Formula & Symmetry & System & Functional & Remark & Result & measured \\
\hline
PbAs2Te4 & C2/m & carriers: holes, per-atom: 0.05 & r2SCAN meta-GGA & - & superconducting temperature with 0.05 holes per atom in r2SCAN 2.9 K; superconducting temperature by anisotropic theory with 0.05 holes per atom in r2SCAN 3.2 K; electron-phonon coupling λ with 0.05 holes per atom in r2SCAN 0.71; logarithmic mean energy of the phonons that couple with 0.05 holes per atom in r2SCAN 7.3 meV & - \\
Ta2Hf2C2AsP & Pm & - & r2SCAN meta-GGA & - & shear modulus 147 GPa; Young's modulus 359 GPa & - \\
BiIO7S & P2_1/c & - & r2SCAN+rVV10 & - & highest vibration at Γ, without the longitudinal shift 1247 cm⁻¹; strongest Raman line between 700 and 1400 cm⁻¹ 802 cm⁻¹; scattering efficiency of the strongest Raman line between 700 and 1400 cm⁻¹ 721.4 10⁻⁹ per cm and steradian; share of the strongest Raman line between 700 and 1400 cm⁻¹ in the spectrum's area 30 %; scattering efficiency of all the Raman lines between 700 and 1400 cm⁻¹, longitudinal ones aside 1210.3 10⁻⁹ per cm and steradian & - \\
Re6Ba4O19 & I23 & - & r2SCAN, at 300 K with vibrations & - & volume at 300 K with vibrations by r2SCAN 14.39 Å³ per atom & - \\
CuZr2Sb3 & P2_1/m & - & r2SCAN meta-GGA & - & density 7.50 g/cm³; cohesive energy 4.34 eV/atom; states at Fermi level 0.346 per eV per atom & - \\
VTiMg3N5 & P2_1 & - & r2SCAN with the gap of HSE06, with independent particles & - & film's extinction coefficient k at 248 nm 1.28; film's refractive index n at 248 nm 3.03 & - \\
FeNaS2 & Pna2_1 & - & r2SCAN meta-GGA & - & net moment 0.00 μB per atom & - \\
CsTaBr6 & R-3 & - & the Bethe-Salpeter equation (on r2SCAN's bands) & - & binding energy of the lowest singlet exciton by the Bethe-Salpeter equation 1.334 eV; height of the first bright exciton above the lowest singlet 363 meV; separation of the lowest singlet from the first that isn't dark 356 meV; total oscillator strength of the first bright exciton 0.14 per nm³; best-polarised oscillator strength of the first bright exciton 0.4 per nm³; height of the lowest singlet exciton above the lowest triplet 213.3 meV & - \\
W4Al3B4 & Immm & gap: HSE06 & Meep, on PBEsol & - & mask's difference in best focus between two pitches 5.0 nm; contrast of the mask's dense lines 94.2 % & - \\
Fe8CrTa7Sb8 & F-43m & (111) face & r2SCAN meta-GGA & - & surface energy 1.88 J/m² & - \\
BaY2ReIrH12 & R3m & (0001) surface & r2SCAN meta-GGA & may be polar & surface energy 0.52 J/m² & - \\
Fe8Mn6V3TiSi6 & Pmmm & - & r2SCAN meta-GGA & - & net moment 0.00 μB per atom & - \\
CuLiS & R-3m & - & r2SCAN+D4 with the gap of HSE06 & - & shortest wavelength at which a waveguide's dispersion is anomalous 727 nm & - \\
Cu4CaSi3 & P4/mmm & - & G₀W₀@r2SCAN & - & lifetime of electrons at 2 eV by G0W0 8.0 fs; inelastic mean free path of electrons at 2 eV by G0W0 5.3 nm; inelastic mean free path of electrons at 5 eV by G0W0 2.0 nm; lifetime of holes at 2 eV by G0W0 6.8 fs; inelastic mean free path of holes at 2 eV by G0W0 2.7 nm & - \\
LiGe3N4 & Pbca & - & r2SCAN+rVV10 & - & volume 11.7 Å³ per atom & - \\
rock-salt ZrN & Fm-3m & - & r2SCAN meta-GGA & - & resistivity at 300 K 14.4 μΩ cm & resistivity 13.6 μΩ cm (cubic (A1)) \\
SnZnO2 & Pbca & wavelength: 589 & HSE06 with independent particles & - & absorption coefficient at 589 nm on HSE06's bands 0 per μm; electronic permittivity by independent particles on HSE06's bands 4.33; Abbe number on HSE06's bands 11.3 & - \\
Ga8Ge & Fmmm & - & r2SCAN meta-GGA & - & volume 18.1 Å³ per atom & - \\
Sc2MgS4 thiospinel & - & temperature: 300, mass of: Mg, mass: 112.4 & Boltzmann equation in the hybrid HSE06, with Mg's mass set to 112.4 & - & share of the lattice thermal conductivity that is tunnelling between modes at 300 K by the Boltzmann equation in HSE06, with one element's mass changed 4.22 %; share of the heat-carrying phonons' scattering that is by four-phonon collisions at 300 K by the Boltzmann equation in HSE06, with one element's mass changed 5.3 %; free path beyond which half of the heat is carried at 300 K by the Boltzmann equation in HSE06, with one element's mass changed 144.5 nm; lattice thermal conductivity along a at 300 K by the Boltzmann equation in HSE06, with one element's mass changed 9.08 W/(m K); lattice thermal conductivity along b at 300 K by the Boltzmann equation in HSE06, with one element's mass changed 9.08 W/(m K); lattice thermal conductivity along c at 300 K by the Boltzmann equation in HSE06, with one element's mass changed 9.08 W/(m K) & - \\
MgYBa2Sb3 & P6_3/mmc & temperature: 600, bands: hse06, carriers: electrons, doping: 19 & strained cells' stresses (r2SCAN) & - & longitudinal modulus, as AMSET was given it 64 GPa & - \\
MgSb2O4 & P42/mbc & - & r2SCAN+rVV10 & - & density 5.22 g/cm³; energy above competing phases -43 meV/atom; cohesive energy 4.64 eV/atom & density 5.09 g/cm³ \\
TaLiSF4 & P4/nmm & - & r2SCANh & - & volume 16.9 Å³ per atom & - \\
Rb4Hf4Ge3O16 & R3m & - & r2SCANh & - & computed band gap 4.82 eV & - \\
Be5CO5 & Imm2 & temperature: 300, grain: 20 & HSE06 hybrid DFT & - & mean lattice thermal conductivity with one isotope of each element at 300 K by the Boltzmann equation in HSE06 35.71 W/(m K); share of the heat-carrying phonons' scattering that is by four-phonon collisions at 300 K by the Boltzmann equation in HSE06 13.9 %; free path beyond which half of the heat is carried at 300 K by the Boltzmann equation in HSE06 45.4 nm & - \\
La2CuSiSe & P63/mmc & spin-orbit: if heavy & r2SCAN meta-GGA & - & resistivity at 300 K of a square wire 8 nm wide in r2SCAN, with any correction for spin-orbit coupling 63.2 μΩ cm & - \\
Au3TaTe4 & P-43m & temperature: 300 & Boltzmann equation in r2SCAN+rVV10 & - & mean lattice thermal conductivity at 300 K by the Boltzmann equation in r2SCAN 1.81 W/(m K); lattice thermal conductivity in its worst direction at 300 K by the Boltzmann equation in r2SCAN 1.81 W/(m K); ratio of the best direction's lattice thermal conductivity to the worst's at 300 K by the Boltzmann equation in r2SCAN 1.00; mean width of the phonons, as a share of their frequency, at 300 K by the Boltzmann equation in r2SCAN 3.00 %; share of the lattice thermal conductivity that is tunnelling between modes at 300 K by the Boltzmann equation in r2SCAN 3.00 % & - \\
Li5Zn2Ni3In5O15 & C2 & - & harmonic phonons (r2SCAN, with PBEsol+U's Born charges) & - & lowest optical phonon at Γ (negative if imaginary) by r2SCAN 77 cm⁻¹; highest phonon at Γ without the LO shift by r2SCAN 624 cm⁻¹; lowest phonon among the waves that double the cell (negative if imaginary) by r2SCAN 42 cm⁻¹; most imaginary phonon (negative, or 0 if there is none) by r2SCAN 0 cm⁻¹; top of the phonon spectrum by r2SCAN 645 cm⁻¹; mean phonon frequency by r2SCAN 309 cm⁻¹ & - \\
PaAu2Sn & Fm-3m & (110) surface & DFT (PBEsol) & - & work function 4.30 eV & - \\
AlGa3Sb2As2 & P-4m2 & (114) face & r2SCAN+rVV10 & - & ionization potential 5.00 eV & - \\
V2CsO5 & P2_1/c & - & r2SCAN+U & - & density 3.79 g/cm³; energy above competing phases -4 meV/atom & density 3.87 g/cm³ (monoclinic) \\
TiScN2 & I4_1/amd & - & DFT (PBEsol) & - & bulk modulus 256 GPa & - \\
CuTaSi & I4/mmm & (112) face & r2SCAN meta-GGA & - & surface energy 1.96 J/m² & - \\